DFT results

Compound	Symmetry	System	Method	Mean density of states in a window of roughly ±0.2 eV centred on EF [states/eV per atom]	Fermi velocity averaged over the Fermi surface [10⁵ m/s]	Energy relative to the unstrained structure [meV per atom]	τ_shear [GPa]
Cr	Im-3m	+4.5% shear strain between [001] and [110]	BLYP	0.750	5.110	5.019	3.797